DFT results

Task: estimate the PBEsol result for a (100)-oriented surface of tetragonal RbCuF$_3$ [I4/mcm] (5.9 Å thick layer).
Answer: γ$_{surf}$ 0.31 J m⁻²

Task: estimate the r2SCAN result for a (010)-oriented surface of monoclinic MgCdTe$_2$ [Cm] (9.2 Å thick layer).
Answer: γ$_{surf}$ 0.32 J m⁻²

Task: estimate the HSE06 result for the (10-10) surface of PdNiIn3 [P-3m1] (11.5 Å film) (remark: doubtful: it includes the strain energy of another functional's geometry).
Answer: γ$_{surf}$ 1.25 J m⁻²

Task: estimate the LDA result for the (100) surface of TiPd3 [I4/mmm] (9.7 Å film) (remark: doubtful: it includes the strain energy of another functional's geometry).
Answer: γ$_{surf}$ 2.45 J m⁻²

Q: What does MACE-MPA-0 (machine-learned potential) give for the (110) surface of GdPdBi [F-43m] (11.8 Å film)?
A: The γ$_{surf}$ is 0.95 J m⁻².

Q: What does LDA give for a (100)-oriented surface of tetragonal MgPt$_2$Al [I4/mmm] (8.2 Å thick layer) (remark: doubtful: it includes the strain energy of another functional's geometry)?
A: The γ$_{surf}$ is 1.72 J m⁻².

Q: What does PBEsol give for a (10$\bar{1}$1)-oriented surface of hexagonal Pt [P6$_3$/mmc] (8.6 Å thick layer)?
A: The γ$_{surf}$ is 1.86 J m⁻².
Measurements on Pt (phase not stated) find a mean surface energy of 2.28 J/m² (at melting point).

Task: estimate the HSE03 result for a (101)-oriented surface of tetragonal NiCu$_2$Al$_3$ [P4/mmm] (11.2 Å thick layer) (remark: doubtful: it includes the strain energy of another functional's geometry).
Answer: γ$_{surf}$ 1.56 J m⁻²

Task: estimate the r2SCAN result for a (10$\bar{1}$1)-oriented surface of hexagonal WRh$_3$ [P6$_3$/mmc] (12.7 Å thick layer).
Answer: γ$_{surf}$ 3.06 J m⁻²

Task: estimate the HSE06 result for a (001)-oriented surface of tetragonal Sr$_4$CaO$_5$ [I4/m] (10.1 Å thick layer).
Answer: γ$_{surf}$ 0.56 J m⁻²

Q: What does PBEsol give for a (100)-oriented surface of monoclinic Pd$_4$AuIn [C2/m] (4.2 Å thick layer)?
A: The γ$_{surf}$ is 1.80 J m⁻².

Q: What does BEEF-vdW give for a (001)-oriented surface of orthorhombic Zr$_2$ZnC [Cmcm] (4.5 Å thick layer) (remark: doubtful: it includes the strain energy of another functional's geometry)?
A: The γ$_{surf}$ is 1.60 J m⁻².

Task: estimate the HSE12 result for the (110) surface of Sr2Ni3 [Cmce] (6.7 Å film) (remark: doubtful: it includes the strain energy of another functional's geometry).
Answer: γ$_{surf}$ 0.88 J m⁻²

Task: estimate the HSE06 result for a (110)-oriented surface of monoclinic SrSbS$_2$I [P2$_1$/m] (12.6 Å thick layer) (remark: doubtful: the cells may differ in a second way, such as a distortion that only some of them made, so their differences needn't come from the stated change).
Answer: γ$_{surf}$ 0.10 J m⁻²

Q: What does PBEsol give for the (100) surface of MgAg3ZnGa [P21/m] (7.4 Å film)?
A: The γ$_{surf}$ is 1.03 J m⁻².

Task: estimate the r2SCAN result for the (10-11) surface of CaTiO3 [R-3] (13.1 Å film).
Answer: γ$_{surf}$ 1.09 J m⁻²

Q: What does BEEF-vdW give for a (001)-oriented surface of cubic SrPdP [P2$_1$3] (12.7 Å thick layer) (remark: doubtful: it includes the strain energy of another functional's geometry)?
A: The γ$_{surf}$ is 0.92 J m⁻².

Q: What does PET-OMat-S (machine-learned potential) give for the (100) surface of Sc6BiSe3 [P21/m] (10.0 Å film)?
A: The γ$_{surf}$ is 0.69 J m⁻².

Task: estimate the r2SCAN result for a (100)-oriented surface of tetragonal Sr$_2$NbO$_4$ [I4/mmm] (10.0 Å thick layer).
Answer: γ$_{surf}$ 1.08 J m⁻²

Q: What does SevenNet-0 (machine-learned potential) give for the (100) surface of MgHg2S3 [Cmc21] (6.1 Å film)?
A: The γ$_{surf}$ is 0.14 J m⁻².

Q: What does SevenNet-l3i5 (machine-learned potential) give for a (11$\bar{2}$0)-oriented surface of trigonal AgCuAl$_3$ [P$\bar{3}$m1] (8.4 Å thick layer)?
A: The γ$_{surf}$ is 0.86 J m⁻².

Task: estimate the MACE-MPA-0 (machine-learned potential) result for a (010)-oriented surface of monoclinic BaAs$_3$ [P2$_1$/c] (15.7 Å thick layer).
Answer: γ$_{surf}$ 0.35 J m⁻²

Q: What does r2SCAN give for a (100)-oriented surface of orthorhombic Yb$_3$Co [Pnma] (3.6 Å thick layer) (remark: doubtful)?
A: The γ$_{surf}$ is 0.77 J m⁻².

Q: What does r2SCAN+SOC give for a (100)-oriented surface of orthorhombic Y$_2$Cu$_2$Ga [Immm] (8.2 Å thick layer) (remark: doubtful: it includes the strain energy of another functional's geometry)?
A: The γ$_{surf}$ is 1.34 J m⁻².

Task: estimate the PBEsol result for a (100)-oriented surface of orthorhombic HfCoAs [Pnma] (9.6 Å thick layer).
Answer: γ$_{surf}$ 2.32 J m⁻²

Q: What does HISS give for the (11-20) surface of MgLu2TiO6 [R-3] (5.4 Å film) (remark: doubtful: it includes the strain energy of another functional's geometry)?
A: The γ$_{surf}$ is 1.20 J m⁻².

Task: estimate the TM result for a (110)-oriented surface of monoclinic Pt$_4$Ag [C2/m] (7.8 Å thick layer) (remark: doubtful: it includes the strain energy of another functional's geometry).
Answer: γ$_{surf}$ 2.33 J m⁻²

Task: estimate the r2SCAN result for a (11$\bar{2}$0)-oriented surface of hexagonal LaRhP [P6$_3$/mmc] (6.1 Å thick layer).
Answer: γ$_{surf}$ 1.40 J m⁻²

Task: estimate the vdW-DF result for a (100)-oriented surface of tetragonal AuAg$_8$ [I4/mmm] (8.6 Å thick layer) (remark: doubtful: it includes the strain energy of another functional's geometry).
Answer: γ$_{surf}$ 0.96 J m⁻²

Q: What does r2SCAN+D3(BJ) give for a (100)-oriented surface of orthorhombic TiW$_3$N$_4$ [Imm2] (5.7 Å thick layer)?
A: The γ$_{surf}$ is 3.07 J m⁻².

Q: What does MS1 give for the (001) surface of low-temperature orthorhombic NaCN [Pmmn] (19.4 Å film) (remark: doubtful: it includes the strain energy of another functional's geometry)?
A: The γ$_{surf}$ is 0.47 J m⁻².

Task: estimate the PBEsol result for a (10$\bar{1}$0)-oriented surface of Ti$_2$AlN MAX phase (12.8 Å thick layer).
Answer: γ$_{surf}$ 2.83 J m⁻²